rutile VO2, (1 1 0) face, t_film = 12.8 Å by DFT-r2SCAN -> work function Φ 5.74 eV [experimental value: VO2 (P21/c): work function 4.81 eV]
NbZr2HfN4 [R3m, No. 160] by r2SCAN+SOC (remark: doubtful: it includes the strain energy of another functional's geometry) -> E_f -1.73 eV/atom
alpha-quartz GeO2 [P3121, No. 152], point defect W_Ge, 1 in every 9 substituted by DFT (LDA) (remark: doubtful: it includes the strain energy of another functional's geometry) -> energy of substitution 1.53 eV
Al2CoIr2MnTi2 [P-4m2, No. 115], point defect Re_Mn, 1 in every 4 substituted by r2SCAN+rVV10 (remark: doubtful) -> mean density of states in a window of roughly ±0.4 eV centred on EF 0.386 states/eV per atom, spin polarisation near the Fermi level 12.34 %, total magnetization of the cell 9.865 μB, maximum site-projected spin moment 3.375 μB
Ag2Au8Sc [C2/m, No. 12], (1 0 0) face, t_film = 21.4 Å by DFT-r2SCAN -> mean NN distance 2.854 Å, distance between the top and bottom atomic planes of the slab 20.54 Å, minimum nearest-neighbour distance 2.772 Å
NiZr2P2 [P63/mmc, No. 194], (10-10) face, t_film = 13.0 Å by DFT-HSE06 -> calculated E_gap 0.00 eV
Mo2PtAl9 [R3] by DFT-PBEsol -> mean density of states in a window of roughly ±0.4 eV centred on EF 0.402 states/eV per atom
Al2NiO4 [I41/amd, No. 141] by DFT-PBEsol -> unit cell dimension a 5.706 Å, lattice parameter c 8.068 Å
UO2Br, two-dimensional crystal by DFT-r2SCAN -> ionization energy 6.11 eV
chalcopyrite CdGeP2, point defect As_P, 1 in every 16 substituted by DFT-HSE06 -> calculated maximum gap around the Fermi energy 1.621 eV, calculated energy separation between the highest filled and lowest empty states 1.621 eV [experimental value: undoped CdGeP2 (I-42d): band gap 1.8 eV (0 K)]
AuIrSr2C [P4/mmm, No. 123], point defect Ca_Sr, 1 in every 12 substituted by HSE12s -> mean density of states in a window of roughly ±0.4 eV centred on EF 0.299 states/eV per atom
AcBr2I [Cmcm, No. 63], (1 0 0) face, t_film = 9.6 Å by DFT-r2SCAN -> E_vac − E_CBM 2.74 eV